Simulation summary

HSE06 predicts that rhombohedral Hg5 Mg3 S8 [R3m, No. 160] has a computed E$_g$ (direct) of 1.290 eV.
rSCAN gives Pb2HfO4 [I4/mmm] (on the lattice of Ba2HfO4) a computed E$_g$ (direct) of 2.179 eV.
HSE06 gives tetragonal Al3 In2 N7 Sc2 [I4/mmm, No. 139] a computed E$_g$ (direct) of 1.894 eV.
DD-PBE0 predicts that tetragonal Ca1 Cl4 K2 [I4/mmm, No. 139] (using the K$_2$CaBr$_4$ cell parameters) has a computed E$_g$ (direct) of 8.037 eV.